Calculated properties

[SevenNet-0 (machine-learned potential)] Rh3Ru5 in P2/m: bulk modulus = 274 GPa
[DFT-HSE06] cubic HfTa4Zr in #216, neutral hafnium on the tantalum site, 24-atom simulation cell: average DOS within approximately ±0.4 eV of the Fermi level = 1.520 states/eV per atom